Calculated properties

| crystal | space group | case | theory | remark | result | experimental value |
|---|---|---|---|---|---|---|
| MAX-phase Mo₂GaC | - | at a temperature of 600 K | DFT (r2SCAN) | metallic, and in good metals electrons carry most of the heat; by r2SCAN, their part is 23 W/(m K) at 300 K; the lattice part leaves out scattering by electrons, so may be too high | κ_lat 4.3 W m-1 K-1; phonon thermal conductivity of the isotopically pure crystal 4.5 W m-1 K-1; polycrystalline lattice thermal conductivity (100 nm grain size) 3.7 W m-1 K-1; lattice thermal diffusivity αL 1.4 mm²/s; heat capacity at constant volume (Cv) 2.98 MJ/(m³ K); anharmonic linewidth/frequency (heat-capacity-weighted, %) 2.2 | - |
| PtCr₂O₆ | Pnnm | at a temperature of 600 K | r2SCAN+U | - | lattice thermal conductivity along the a axis 7.6 W m-1 K-1; κph ∥ b 15 W m-1 K-1; lattice thermal conductivity along the c axis 13 W m-1 K-1 | - |
| Ba2Zn2P2O | C2/m | at 300 K | DFT (r2SCAN) | - | κ_lat 3.0 W m-1 K-1; phonon thermal conductivity of the isotopically pure crystal 3.0 W m-1 K-1; polycrystalline lattice thermal conductivity (100 nm grain size) 2.0 W m-1 K-1; lattice thermal diffusivity αL 1.7 mm²/s; heat capacity at constant volume (Cv) 1.79 MJ/(m³ K); anharmonic linewidth/frequency (heat-capacity-weighted, %) 3.4 | - |
| Cu₂CdSiTe₂S₂ | Fmm2 | at a temperature of 300 K | DFT (r2SCAN) | - | lattice thermal conductivity along the a axis 2.6 W m-1 K-1; κph ∥ b 2.6 W m-1 K-1; lattice thermal conductivity along the c axis 1.9 W m-1 K-1 | - |
| AgSi₂BO₆ | C2/c | at a temperature of 600 K | DFT (r2SCAN) | - | lattice thermal conductivity along the a axis 2.6 W m-1 K-1; κph ∥ b 1.8 W m-1 K-1; lattice thermal conductivity along the c axis 3.6 W m-1 K-1 | - |
| PdGeF₆ | R-3 | at a temperature of 300 K | DFT (r2SCAN) | - | lattice thermal conductivity along the a axis 6.9 W m-1 K-1; κph ∥ b 6.9 W m-1 K-1; lattice thermal conductivity along the c axis 9.1 W m-1 K-1 | - |
| KYS₂ | R-3m | at a temperature of 300 K | r2SCAN+rVV10 | - | κ_lat 5.8 W m-1 K-1; phonon thermal conductivity of the isotopically pure crystal 5.8 W m-1 K-1; polycrystalline lattice thermal conductivity (100 nm grain size) 4.3 W m-1 K-1; lattice thermal diffusivity αL 3.8 mm²/s; heat capacity at constant volume (Cv) 1.52 MJ/(m³ K); anharmonic linewidth/frequency (heat-capacity-weighted, %) 1.2 | - |
| manganese(II) selenite (MnSeO₃) | P2₁/c | at a temperature of 300 K | r2SCAN+U | - | lattice thermal conductivity along the a axis 0.87 W m-1 K-1; κph ∥ b 0.82 W m-1 K-1; lattice thermal conductivity along the c axis 1.0 W m-1 K-1 | - |
| Li3AlSiO5 | Pna21 | at 300 K | DFT (r2SCAN) | - | lattice thermal conductivity along the a axis 14 W m-1 K-1; κph ∥ b 11 W m-1 K-1; lattice thermal conductivity along the c axis 18 W m-1 K-1 | - |
| dibismuth tetroxide (BiO₂) | C2/c | at a temperature of 300 K | DFT (r2SCAN) | - | lattice thermal conductivity along the a axis 5.2 W m-1 K-1; κph ∥ b 4.2 W m-1 K-1; lattice thermal conductivity along the c axis 5.6 W m-1 K-1 | - |
| BiZnO₃ | R3 | at a temperature of 300 K | DFT (r2SCAN) | - | κ_lat 2.0 W m-1 K-1; phonon thermal conductivity of the isotopically pure crystal 2.0 W m-1 K-1; polycrystalline lattice thermal conductivity (100 nm grain size) 1.6 W m-1 K-1; lattice thermal diffusivity αL 0.72 mm²/s; heat capacity at constant volume (Cv) 2.76 MJ/(m³ K); anharmonic linewidth/frequency (heat-capacity-weighted, %) 6.9 | - |
| 24R-SiC | R3m | at 300 K | DFT (r2SCAN) | - | κ_lat 380 W m-1 K-1; phonon thermal conductivity of the isotopically pure crystal 420 W m-1 K-1; polycrystalline lattice thermal conductivity (100 nm grain size) 89 W m-1 K-1; lattice thermal diffusivity αL 180 mm²/s; heat capacity at constant volume (Cv) 2.14 MJ/(m³ K); anharmonic linewidth/frequency (heat-capacity-weighted, %) 0.13 | SiC (4H, P63mc): thermal conductivity 4.9 W/(cm K) (very high purity, lightly n-type) |